Calculated properties

| compound | symmetry | theory | theoretical band-gap energy [eV] |
|---|---|---|---|
| GaCuI₄ | #82 | r2SCAN+rVV10 | 1.90 |
| CdReSrH₇ | #44 | HSE | 2.74 |